{"compound": "glassy ZnO-MgO (28 mol% MgO, balance ZnO)", "method": "r²SCAN", "remark": "a learned potential made the glass", "static relative permittivity ε_r": 10.3}
{"compound": "glassy Si0.51Al0.38Sr0.11O0.83N0.58", "method": "r²SCAN", "remark": "a learned potential made the glass", "static relative permittivity ε_r": 8.26}
{"compound": "glassy Y2O3-TiO2-HfO2-ZrO2 (molar ratio 32.5:34.4:21.2:11.9)", "method": "r²SCAN", "remark": "a learned potential made the glass", "static relative permittivity ε_r": 22.8}
{"compound": "glassy Te43Sb27Ge16Se14", "method": "r²SCAN", "remark": "a learned potential made the glass", "static relative permittivity ε_r": 40.1}
{"compound": "glassy S78Sb22", "method": "r²SCAN", "remark": "a learned potential made the glass", "static relative permittivity ε_r": 12.5}
{"compound": "glassy SiO2-B2O3-SrO-TiO2 (molar ratio 60.3:11.7:16.8:11.2)", "method": "r²SCAN", "remark": "a learned potential made the glass", "static relative permittivity ε_r": 6.25}
{"compound": "glassy ZrO2-SiO2-La2O3 (molar ratio 70.2:25.1:4.7)", "method": "r²SCAN", "remark": "a learned potential made the glass", "static relative permittivity ε_r": 18.1}
{"compound": "glassy ZnO-In2O3-SnO2 (14.9 mol% In2O3 and 12.6 mol% SnO2, balance ZnO)", "method": "r²SCAN", "remark": "a learned potential made the glass", "static relative permittivity ε_r": 14.9}
{"compound": "glassy Al2O3-HfO2-SrO (molar ratio 37.9:35.9:26.2)", "method": "r²SCAN", "remark": "a learned potential made the glass", "static relative permittivity ε_r": 12.3}
{"compound": "glassy Ta2O5-HfO2-SiO2 (27.9 mol% HfO2 and 8.2 mol% SiO2, balance Ta2O5)", "method": "r²SCAN", "remark": "a learned potential made the glass", "static relative permittivity ε_r": 19.5}
{"compound": "glassy SiO2-Al2O3-Y2O3 (molar ratio 75:14.4:10.6)", "method": "r²SCAN", "remark": "a learned potential made the glass", "static relative permittivity ε_r": 6.51}
{"compound": "amorphous In61Ga17Zn14Ge8 oxide", "method": "r²SCAN", "remark": "a learned potential made the glass", "static relative permittivity ε_r": 14.3}
{"compound": "amorphous Hf71Ba29 oxide", "method": "r²SCAN", "remark": "a learned potential made the glass", "static relative permittivity ε_r": 16.2}
{"compound": "glassy ZnO-In2O3-WO3-SnO2 (molar ratio 45:18.3:23.7:13)", "method": "r²SCAN", "remark": "a learned potential made the glass", "static relative permittivity ε_r": 16.2}
{"compound": "glassy Al2O3-SrO (31.9 mol% SrO, balance Al2O3)", "method": "r²SCAN", "remark": "a learned potential made the glass", "static relative permittivity ε_r": 8.75}
{"compound": "amorphous Al42Y33Hf25 oxide", "method": "r²SCAN", "remark": "a learned potential made the glass", "static relative permittivity ε_r": 14.6}
{"compound": "glassy Hf0.67Zr0.33O1.38N0.41", "method": "r²SCAN", "remark": "a learned potential made the glass", "static relative permittivity ε_r": 23.8}
{"compound": "glassy ZnO-doped SiO2 (16 mol% ZnO)", "method": "r²SCAN", "remark": "a learned potential made the glass", "static relative permittivity ε_r": 4.52}
{"compound": "glassy TiO2-SiO2-ZrO2 (25 mol% SiO2 and 15 mol% ZrO2, balance TiO2)", "method": "r²SCAN", "remark": "a learned potential made the glass", "static relative permittivity ε_r": 17.8}
{"compound": "glassy Si0.54Al0.26La0.14B0.06O0.79N0.65", "method": "r²SCAN", "remark": "a learned potential made the glass", "static relative permittivity ε_r": 10.1}
{"compound": "glassy SiO2/Lu2O3-doped HfO2 (8.2 mol% SiO2 and 3.1 mol% Lu2O3)", "method": "r²SCAN", "remark": "a learned potential made the glass", "static relative permittivity ε_r": 17.8}
{"compound": "glassy TeO2/Al2O3-doped HfO2 (11.5 mol% TeO2 and 4.2 mol% Al2O3)", "method": "r²SCAN", "remark": "a learned potential made the glass", "static relative permittivity ε_r": 19.1}
{"compound": "glassy ZrO2-ZnO-Nb2O5 (molar ratio 63.4:27.3:9.3)", "method": "r²SCAN", "remark": "a learned potential made the glass", "static relative permittivity ε_r": 22.3}
{"compound": "amorphous Ti50Nb33Ta17 oxide", "method": "r²SCAN", "remark": "a learned potential made the glass", "static relative permittivity ε_r": 26.9}